DFT results

We ran r2SCAN+rVV10 on trigonal BaZnO2(10-10) covered by rhombohedral GeTe(11-20) and found that its ideal work of separation (W_sep) is 1.19 J m⁻², its shortest nearest-neighbour distance across the interface is 1.81 angstrom and its interfacial dipole is 1.83 eV.
We ran r2SCAN+rVV10 on rhombohedral RbIO3(11-20) covered by hexagonal MgB2(10-11) (remark: this method failed a lab check: work of separation) and found that its ideal work of separation (W_sep) is 3.15 J m⁻².